Simulation summary

Compound  Space group  Case  Functional  Theoretical minimum direct band gap [eV]  E(ε) − E(0) [meV/atom]  Mean in-plane stress (negative in compression) [GPa]
NaLiAu2F8  C2/m  +3.6% biaxial strain in the (001) plane  PBE0  5.397  6.774  1.874